Within DFT-r2SCAN, NdZn3As3 [P63/mmc, #194] (remark: 4f moments left out) is found to have a magnetic moment of 0.0 μB per atom.
α-strontium aluminate was studied in PBE0, where its magnetic moment equals 0.0 μB per atom.
CAS2 [P42nm, #102] was studied in DFT-r2SCAN, where its magnetic moment equals 0.0 μB per atom.
Within DFT-PBE, CeIrCuGe2 [P4/nmm, #129] is found to have a magnetic moment of 0.0 μB per atom.
KCaO6(O2) [Iba2, #45] was studied in DFT-r2SCAN (remark: the magnetic order is undecided), where its magnetic moment equals 0.1 μB per atom.
CsCr5Te4Se4 [C2/m, #12] was studied in DFT-r2SCAN, where its magnetic moment equals 1.1 μB per atom.
Within DFT-r2SCAN, Y2Rh3Si2 [C2/m, #12] is found to have a magnetic moment of 0.0 μB per atom.
Within DFT-r2SCAN, LiGdSiS4 [I-4] is found to have a magnetic moment of 0.0 μB per atom.
Within DFT-r2SCAN, Fe3Rh [Pm-3m, #221] is found to have a magnetic moment of 2.4 μB per atom. When Fe0.75Rh0.25 (alloy) is measured, the saturation moment per atom is 2.39 μB (0 K).
silver bismuth sulfide [R-3m, #166] was studied in DFT-PBE, where its magnetic moment equals 0.0 μB per atom.
Rb2Te [P63/m] was studied in r2SCAN+rVV10, where its magnetic moment equals 0.0 μB per atom.
Fe5V3O12 [R3, #146] was studied in r2SCAN+U, where its magnetic moment equals 0.5 μB per atom.
Within DFT-PBE, Ba2PdO3 [Immm] is found to have a magnetic moment of 0.0 μB per atom.
Sm2Rh2Cd [P4/mbm, #127] was studied in DFT-r2SCAN (remark: 4f moments left out), where its magnetic moment equals 0.0 μB per atom.
Within DFT-PBEsol, Tl2Ag3InTe4 [Pmn21, #31] is found to have a magnetic moment of 0.0 μB per atom.
Li2MnTeSe [I212121, #24] was studied in DFT-HSE06, where its magnetic moment equals 0.0 μB per atom.